{"compound": "hydroxylated α-cristobalite SiO₂(101) (single silanols, 4.9 OH/nm²)", "system": "C atom (in C8H21HfO4; bonded to 3 H and C; C-C 1.51 Å; one of 2 alike) of reacted Hf(OEt)4 (turned into C8H21HfO4 (with H from the slab, on O)), adsorption density 0.61 nm⁻²", "method": "r²SCAN ΔSCF on r²SCAN+rVV10 geometries", "remark": "not checked against measurements; other products may be lower", "core-level C 1s binding-energy shift (relative to C bonded to 3 H and C in gaseous Hf(OEt)4) [eV]": -0.02, "initial-state part of the C 1s shift (relative to C bonded to 3 H and C in gaseous Hf(OEt)4) [eV]": 0.54, "final-state (screening) part of the C 1s shift (relative to C bonded to 3 H and C in gaseous Hf(OEt)4) [eV]": -0.56}